Computed values

According to r2SCAN, Co2Ge3 (C2/c) has a unit-cell parameter a of 10.65 angstrom, a length of lattice vector b of 5.032 angstrom, a c of 6.581 angstrom, a D_calc of 7.613 g/cc, a mean NN distance of 2.290 angstrom and a cell angle beta (conventional cell) of 123.8 °. At the PBEsol level, β-AgI (P63mc) shows a unit-cell parameter a of 4.558 angstrom, a c of 7.449 angstrom, a D_calc of 5.818 g/cc, a mean NN distance of 2.791 angstrom and a mean Ag–neighbor distance (4 nearest neighbors) of 2.792 angstrom. As measured, AgI (P63mc) has a = 4.58, c = 7.49 Å (wurtzite, 93 K) and a density of 5.67 g/cm³ (β, wurtzite).